formula; system; functional; remark; ¹⁷O isotropic hyperfine coupling constant [MHz]; principal ¹⁷O hyperfine coupling constant of smallest magnitude [MHz]; ¹⁷O hyperfine tensor eigenvalue of second-largest magnitude [MHz]; ¹⁷O hyperfine tensor eigenvalue of greatest magnitude [MHz]
amorphous In-Ga-O with In:Ga = 1:5; "O atom (neighbours Ga at 1.92 Å (which has 3 O), In at 2.13 Å (6 O); H at 0.982 Å; 0.98 Å from the defect) at an O vacancy with one H 3.1 Å away (charge 0; as a hydroxyl; the missing O was bonded to 1 In and 2 Ga; the metals nearest to the vacant site are Ga at 1.5 Å, Ga at 1.5 Å, Ga at 3.0 Å, In at 3.0 Å and In at 3.4 Å)"; LAK on r²SCAN geometries; "not checked against measurements; a learned potential made the glass; this form is never the stable one in HSE06"; -52.5; -38.8; -39.2; -79.7
amorphous indium gallium zinc oxide with an atomic ratio of In:Ga:Zn = 3:2:1; "O atom (neighbours Ga at 1.82 Å (which has 4 O), In at 2.15 Å (4 O), Zn at 2.16 Å (5 O), Zn at 2.28 Å (4 O); 2.67 Å from the defect) at an O vacancy with one H 2.8 Å away (charge 0; as H on metal; the missing O was bonded to 1 In, 1 Ga and 2 Zn; the metals nearest to the vacant site are Ga at 2.0 Å, In at 2.0 Å, Zn at 2.2 Å, Zn at 2.5 Å and In at 3.6 Å)"; HSE06 on r²SCAN geometries; "not checked against measurements; a learned potential made the glass; it may ionize in a larger cell; this form is never the stable one in HSE06"; -38.9; -30.9; -31.1; -54.7
amorphous indium gallium zinc oxide with an atomic ratio of In:Ga:Zn = 1:3:2; "O atom (neighbours Ga at 1.84 Å (which has 3 O), Ga at 1.88 Å (4 O), Zn at 2.02 Å (4 O); 3.26 Å from the defect) at an O vacancy with one H 3.9 Å away (charge 0; as H on metal; the missing O was bonded to 2 Ga and 1 Zn; the metals nearest to the vacant site are Zn at 1.4 Å, Ga at 1.9 Å, Ga at 2.3 Å, Zn at 3.1 Å and Zn at 3.7 Å)"; HSE06 on r²SCAN geometries; "not checked against measurements; a learned potential made the glass; this form is never the stable one in HSE06"; -34.0; -23.4; -23.8; -54.9
amorphous In-Zn-O with In:Zn = 1:3; "O atom (neighbours Zn at 1.91 Å (which has 4 O), Zn at 1.93 Å (4 O), Zn at 1.96 Å (3 O), Zn at 2.01 Å (4 O); 5.97 Å from the defect) at an O vacancy holding one H (charge 0; as H on metal; the missing O was bonded to 4 Zn; nearest metals Zn at 1.9 Å, Zn at 2.1 Å, Zn at 2.1 Å, Zn at 2.7 Å and Zn at 3.3 Å)"; HSE06 on r²SCAN geometries; "not checked against measurements; a learned potential made the glass; the structure isn't a minimum in HSE06; it may ionize in a larger cell; this form is never the stable one in HSE06"; -34.5; -28.0; -28.4; -47.2
amorphous indium gallium zinc oxide with an atomic ratio of In:Ga:Zn = 1:4:1; "O atom (neighbours Ga at 1.90 Å (which has 4 O), Zn at 1.99 Å (3 O), Zn at 2.12 Å (4 O), Ga at 2.34 Å (4 O); 2.42 Å from the defect) at an O vacancy (charge +1; the missing O was bonded to 2 Ga and 1 Zn; nearest metals Ga at 1.7 Å, Zn at 1.7 Å, Ga at 2.9 Å, Ga at 3.1 Å and Ga at 3.3 Å)"; r2SCAN; "not checked against measurements; a learned potential made the glass; this form is never the stable one in HSE06"; -153; -130; -131; -198
amorphous In-Ga-O with In:Ga = 1:2; "O atom (neighbours Ga at 1.84 Å (which has 3 O), Ga at 1.93 Å (5 O), In at 2.10 Å (6 O); 4.67 Å from the defect) at an O vacancy holding one H (charge 0; as H on metal; the missing O was bonded to 1 In and 2 Ga; nearest metals Ga at 1.8 Å, In at 2.2 Å, Ga at 2.3 Å, Ga at 3.3 Å and Ga at 3.7 Å)"; r2SCAN; "not checked against measurements; a learned potential made the glass; this form is never the stable one in HSE06"; -46.8; -32.0; -32.0; -76.5
amorphous Ga-Zn-O with Ga:Zn = 2:1; "O atom (neighbours Ga at 1.86 Å (which has 4 O), Ga at 1.89 Å (4 O), Ga at 2.00 Å (4 O); 2.62 Å from the defect) at an O vacancy (charge +1; the missing O was bonded to 2 Ga and 1 Zn; nearest metals Ga at 1.6 Å, Zn at 1.8 Å, Ga at 3.1 Å, Zn at 3.3 Å and Ga at 3.5 Å)"; HSE06 on r²SCAN geometries; "not checked against measurements; a learned potential made the glass; this form is never the stable one in HSE06"; -87.0; -80.0; -80.0; -101
amorphous indium gallium zinc oxide with an atomic ratio of In:Ga:Zn = 1:1:2; "O atom (neighbours Zn at 2.15 Å (which has 4 O), In at 2.15 Å (6 O), In at 2.17 Å (6 O), In at 2.18 Å (4 O); 3.43 Å from the defect) at an O vacancy holding one H (charge 0; as H on metal; the missing O was bonded to 3 In and 1 Zn; nearest metals Zn at 1.9 Å, In at 2.0 Å, In at 2.3 Å, In at 2.6 Å and Zn at 3.7 Å)"; r2SCAN; "not checked against measurements; a learned potential made the glass; it may ionize in a larger cell; this form is never the stable one in HSE06"; -71.6; -62.1; -62.3; -90.3
amorphous In-Ga-Zn oxide (In:Ga:Zn = 2:1:2); "O atom (neighbours Zn at 1.98 Å (which has 4 O), In at 2.11 Å (6 O), In at 2.14 Å (3 O); 3.4 Å from the defect) at an O vacancy holding one H (charge 0; as H on metal; the missing O was bonded to 2 In and 1 Ga; nearest metals Ga at 1.6 Å, In at 1.7 Å, Ga at 3.3 Å, In at 3.4 Å and Zn at 3.5 Å)"; LAK on r²SCAN geometries; "not checked against measurements; a learned potential made the glass; it may ionize in a larger cell; this form is never the stable one in HSE06"; -38.8; -26.8; -27.2; -62.3
a-InGaZnO4 cooled at a rate of 270 × 10¹² K/s; "O atom (neighbours Zn at 1.97 Å (which has 4 O), Zn at 1.99 Å (4 O), In at 2.16 Å (4 O), Zn at 2.24 Å (4 O); 4.4 Å from the defect) at an O vacancy holding one H (charge 0; as H on metal; the missing O was bonded to 1 In and 2 Ga; nearest metals Ga at 1.7 Å, Ga at 1.7 Å, Zn at 2.9 Å, In at 3.4 Å and Zn at 3.5 Å)"; HSE06 on r²SCAN geometries; "not checked against measurements; a learned potential made the glass; this form is never the stable one in HSE06"; -73.0; -54.0; -54.0; -110
amorphous Ga2O3; "O atom (neighbours Ga at 1.86 Å (which has 4 O), Ga at 1.88 Å (4 O), Ga at 1.92 Å (2 O); 2.72 Å from the defect) at an O vacancy with one H 2.1 Å away (charge 0; as H on metal; the missing O was bonded to 2 Ga; the metals nearest to the vacant site are Ga at 1.2 Å, Ga at 2.2 Å, Ga at 3.2 Å, Ga at 3.5 Å and Ga at 3.5 Å)"; LAK on r²SCAN geometries; "not checked against measurements; a learned potential made the glass; this form is never the stable one in HSE06"; -53.0; -47.4; -47.7; -64.0
amorphous In-Ga-Zn oxide (In:Ga:Zn = 4:1:1); "O atom (neighbours In at 2.11 Å (which has 5 O), In at 2.15 Å (5 O), In at 2.19 Å (6 O); 2.65 Å from the defect) at an O vacancy with one H 2.0 Å away (charge 0; as H on metal; the missing O was bonded to 3 In and 1 Zn; the metals nearest to the vacant site are In at 1.9 Å, Ga at 1.9 Å, In at 2.5 Å, In at 3.0 Å and Zn at 3.0 Å)"; LAK on r²SCAN geometries; "not checked against measurements; a learned potential made the glass; the structure isn't a minimum in HSE06; it may ionize in a larger cell; this form is never the stable one in HSE06"; -37.2; -24.1; -24.3; -63.1